Computed values

## FeMg3O6Rh [C2/c]
PBE+U results
E_form: -2.1 eV atom⁻¹

## CGe3Si2Sn2 [R3m]
r2SCAN results
E_form: 0.5 eV atom⁻¹

## IrMoO5 [Pmma]
MS2 results
remark: doubtful: it includes the strain energy of another functional's geometry
E_form: -1.4 eV atom⁻¹

## LiSb2 [Cmcm]
PET-MAD-S 1.6 (machine-learned potential) results
E_form: -0.2 eV atom⁻¹

## Li4NbO6Y [C2]
LAK results
remark: doubtful: it includes the strain energy of another functional's geometry
E_form: -2.8 eV atom⁻¹

## SSeTi [P3m1]
PW91 results
remark: doubtful: it includes the strain energy of another functional's geometry
E_form: -1.2 eV atom⁻¹

## FeLuO8Re2 [P2/c]
PBE+U results
E_form: -2.3 eV atom⁻¹

## Bi2In3N6Sc [C2]
PET-MAD-S 1.6 (machine-learned potential) results
E_form: 0.0 eV atom⁻¹

## CInScTa [P-6m2], ordered P-6m2 structure with 0% unlike-atom pairs
RPBE results
remark: doubtful: it includes the strain energy of another functional's geometry
E_form: -0.5 eV atom⁻¹

## RuTm9V4 [P63/mmc]
PBE results
E_form: 0.1 eV atom⁻¹

## B2NSb [P-6m2]
LDA results
E_form: 1.5 eV atom⁻¹

## Hg2Zn3SeTe4 [Imm2]
PET-MAD-S 1.6 (machine-learned potential) results
E_form: -0.5 eV atom⁻¹

## GeMn2O5 [Cmc21]
PBE+U results
E_form: -1.9 eV atom⁻¹

## Al3As4In2N [Cm]
r2SCAN results
E_form: -0.5 eV atom⁻¹

## Sn2S2TeSe [P3m1]
r2SCAN results
remark: doubtful: it includes the strain energy of another functional's geometry
E_form: -0.3 eV atom⁻¹

## Co2PtNi [Cmmm]
PBE results
remark: doubtful: it includes the strain energy of another functional's geometry
E_form: 0.0 eV atom⁻¹

## barium carbonate [R32]
MACE-MPA-0 (machine-learned potential) results
E_form: -2.4 eV atom⁻¹
lab value: BaCO3 (Pnma): formation enthalpy = -1216 kJ/mol (298 K)

## BePbSSe [Pmm2]
LDA results
remark: doubtful: it includes the strain energy of another functional's geometry
E_form: -0.4 eV atom⁻¹

## GeNiPt3Si3 [Pm]
MACE-MPA-0 (machine-learned potential) results
E_form: -0.6 eV atom⁻¹

## Si8C7Ge [Pm]
vdW-DF-cx results
remark: doubtful: it includes the strain energy of another functional's geometry
E_form: 0.0 eV atom⁻¹

## iron(II) selenide [P4/nmm]
rev-vdW-DF2 results
remark: not the ground state; doubtful
E_form: -0.3 eV atom⁻¹
lab value: formation enthalpy = -75.3 kJ/mol (298 K)

## GePbSi4 [Imm2]
PBE results
remark: doubtful: it includes the strain energy of another functional's geometry
E_form: 0.2 eV atom⁻¹

## half-Heusler lithium zinc arsenide
SevenNet-l3i5 (machine-learned potential) results
E_form: -0.5 eV atom⁻¹

## ScAl2InO6 [R3]
MACE-MPA-0 (machine-learned potential) results
E_form: -2.9 eV atom⁻¹

## CrO6W [P4/mmm]
PBE results
remark: doubtful: it includes the strain energy of another functional's geometry
E_form: -1.7 eV atom⁻¹

## SiGe [Imm2]
PET-MAD-S 1.6 (machine-learned potential) results
E_form: 0.0 eV atom⁻¹

## Se8Sn3Zr [P-3m1]
PET-OMat-S (machine-learned potential) results
remark: doubtful: it includes the strain energy of another functional's geometry
E_form: -0.6 eV atom⁻¹

## C6Ta2W3Zr [Cm]
PET-OMat-S (machine-learned potential) results
E_form: -0.3 eV atom⁻¹

## BaO6PbRu2 [I-42m]
PBE results
E_form: -1.4 eV atom⁻¹

## BaO5Zr2 [C2/m]
SevenNet-0+D3(BJ) (machine-learned potential) results
E_form: -3.3 eV atom⁻¹

## B3MoTi [Cmcm]
SevenNet-0 (machine-learned potential) results
E_form: -0.7 eV atom⁻¹

## ordered Sn0.25Si0.75O2 [R3m]
MACE-MPA-0 (machine-learned potential) results
E_form: -2.5 eV atom⁻¹